Calculated properties

Within DFT-r2SCAN, BiTi2 [I4/mmm, tetragonal] is found to have an intensity reflection coefficient at 450 nm of 55 %, an intensity reflection coefficient at 550 nm of 55 %, an intensity reflection coefficient at 633 nm of 57 % and an intensity reflection coefficient at 650 nm of 57 %.